With MACE-MPA-0 (machine-learned potential), we obtain for Ag2YBaO5 [No. 123] a cell volume per atom of 15.1 Å^3/atom.
Calculations on a freestanding sheet of GaInO2 with SevenNet-l3i5 (machine-learned potential) yield a mean 2D Young's modulus of 59.79 N/m.
With PBE, we obtain for In3AlSb4 [Pm] (+2% uniaxial strain along [100]) a cell volume per atom of 35.2 Å^3/atom.
Calculations on W3Nb [No. 40] with PET-MAD-S 1.6 (machine-learned potential) yield a formation enthalpy of 0.07 eV/atom.
Calculations on Zr2LaNaO6 [No. 225] with r2SCAN yield a relative energy E_rel (reference: P4/mmm structure) of 92.97 meV/atom.
Calculations on yttrium monophosphide (YP) [No. 225] with revTPSS yield a density of states within about 0.2 eV of the Fermi energy of 0.109 states/eV per atom.
Calculations on SiGe11 [No. 156] with PET-OMAD-S (machine-learned potential) yield a formation enthalpy of 0.01 eV/atom.
With PBE, we obtain for yttrium platinum antimonide (YPtSb) [No. 216] (biaxially strained by +1% in the (001) plane) (remark: without LO-TO splitting) an ω_max(Γ) of 175 1/cm.
With WC, we obtain for a freestanding sheet of gallium monosulfide (GaS) (ε_biax = +2.4% in plane) a conduction band minimum below the vacuum level of 4.04 eV.
Calculations on AlIn2YO6 [No. 146] (with the lattice vectors of ScIn2AlO6) with PBEsol yield a calculated min. direct gap of 3.015 eV.
With PBE+D4, we obtain for Mg2Zn2Si4P3N5 [P1] (+2% uniaxial strain along [100]) a calculated bandgap energy of 1.99 eV.
With PBE+D3(BJ), we obtain for Ga3AlP2As2 [Cm] (-1.5% uniaxial strain along [001]) an energy difference ΔE with respect to the unstrained lattice of 1.798 meV/atom and a σ (uniaxial, tension positive) of -1.768 GPa.